Simulation summary

When Y2O3 (C) is measured, the formation enthalpy is -1905.3 kJ/mol (298 K). r²SCAN+rVV10 gives A-type yttrium oxide a formation energy of -3.88 eV per atom.
hybrid DFT (HSE06) gives CaB3C2N (space group Amm2) a formation energy of -0.61 eV per atom.
DFT (r2SCAN) predicts that rhombohedral Be2 P2 Sc2 Y1 (space group R-3m) has a formation energy of -1.06 eV per atom.
DFT (r2SCAN) gives LiTiNS (space group P4/nmm) (no spin) a formation energy of -1.55 eV per atom.
DFT (r2SCAN) gives hexagonal N2 Se1 Zr2 (space group P63/mmc) a formation energy of -1.89 eV per atom.
optB86b-vdW predicts that rhombohedral hexabromodisilane (space group R-3) has a formation energy of -0.71 eV per atom.
DFT (r2SCAN) predicts that orthorhombic Cs2 O13 W3 Y2 (space group Cmcm) (treated as non-magnetic) has a formation energy of -2.69 eV per atom.
DFT (r2SCAN) gives trigonal Ba2 In3 Sr1 (space group P-3m1) a formation energy of -0.52 eV per atom.
DFT (r2SCAN) gives rhombohedral Al3 B4 O12 Sc1 (space group R32) a formation energy of -3.03 eV per atom.
DFT (r2SCAN) gives tetragonal Ba2 Np1 S6 (space group I-4m2) a formation energy of -1.76 eV per atom.
DFT (r2SCAN) predicts that hexagonal cesium thorate (space group P63/mcm) has a formation energy of -2.58 eV per atom.
DFT (r2SCAN) gives tetragonal Be2 Rh1 (space group I4/mmm) a formation energy of -0.54 eV per atom.